Calculated properties

Within r²SCAN-D4/SMD//B3LYP-D4, the cleavage of the Si–Br bond in SiH(SiH3)2–Br (a cluster model of halogen-etched silicon) by HF in aqueous solution (3 extra explicit H2O, [etchant] = 1 M, direct route, no adduct) (remark: this method missed its lab check; in ωB97M-V/SMD it lies below a neighboring minimum, so is no barrier from that side) is found to have a Gibbs energy of the transition state relative to the separated reactants (Si-F forms, Si-Br breaks and 2 H transfers, 25 °C) of 27.1 kJ/mol.